DFT results

## I⁻ + AsI$_2$⁺ ion-pair channel of gas-phase AsI$_3$ under electron impact
B2GP-PLYP-D3(BJ)//ωB97X-D3(BJ) results
remark: not checked against measurements
thermochemical threshold at 0 K: 6.95 eV